DFT results

[r2SCAN] Cu₃Mo₂O₉ (#2), substitutional Se impurity at the Cu site (site 1 of 3), 1-in-6 replacement: unit-cell parameter a = 7.500 Å, b lattice parameter = 7.701 Å, c = 8.209 Å, ⟨d⟩ from the doped site to its 4 NNs = 2.093 Å, change in average atomic volume = 3.512 %
[r2SCAN] tetragonal germanium monophosphide (110) surface, 5.0 Å thick film: specific surface energy = 0.50 J/m2
[PBEsol] Ba₃Sr (#187): electronic DOS in a window of about ±0.4 eV centered on the Fermi energy = 1.628 states/eV per atom
[r2SCAN] Nb₄VRu (#123), substitutional Pd impurity at the Ru site, 1-in-4 replacement: electronic DOS in a window of about ±0.4 eV centered on the Fermi energy = 0.944 states/eV per atom
[PET-OMat-S (machine-learned potential)] orthorhombic MnCoSi: ΔEf = -0.47 eV/atom
[PBEsol+DMFT] ilmenite-type magnesium titanium trioxide, substitutional Mn impurity at the Mg site, 1-in-8 replacement: largest lasting magnetic moment of any d shell in the paramagnetic regime = 4.761 Bohr magnetons, largest instantaneous d-electron local moment = 4.787 Bohr magnetons
[LDA] U2AsN2 (P-3m1), (11-20) surface, 5.7 Å film: electronic DOS in a window of about ±0.2 eV centered on the Fermi energy = 1.965 states/eV per atom, DOS spin polarization near EF = 80.46 %, highest spin magnetic moment among all atomic sites = 1.001 Bohr magnetons
[HSE06] Ca2Mg6Y (P6/mmm): electronic DOS in a window of about ±0.4 eV centered on the Fermi energy = 0.658 states/eV per atom
[r2SCAN] InGa₄P₂Sb₃ (#8), substitutional S impurity at the Sb site (next to 2 Ga and 2 In), 1-in-9 replacement: energy of substitution = -0.34 eV
[r2SCAN] MgV2Rh3 (P4/mmm), (101) surface, 10.9 Å film: average distance from each atom to its closest neighbor = 2.484 Å, extent of the slab's atomic coordinates along the surface normal = 9.773 Å, minimum interatomic distance = 2.338 Å
[PET-MAD-S 1.6 (machine-learned potential)] CaCu₂GeSe₄ (100) surface (#121), 9.1 Å thick film: specific surface energy = 0.66 J/m2
[PET-OMat-S (machine-learned potential)] CrIr₂ (#189): ΔEf = -0.17 eV/atom